Computed values

O12TaYb6 [R-3] was studied in MACE-MPA-0 (machine-learned potential) (remark: doubtful: this method may have relaxed the cell to another structure than the given one), where its C44 equals 29.09 GPa.

Within PET-OMat-S (machine-learned potential), Co7Mo3TiW2 [R3m] is found to have a C44 of 85.28 GPa, a Poisson's ratio (Hill) of 0.294, a polycrystalline longitudinal sound velocity of 5.657 km s⁻¹, a polycrystalline shear wave velocity of 3.054 km s⁻¹ and an elastic Debye temperature θD of 434.9 K.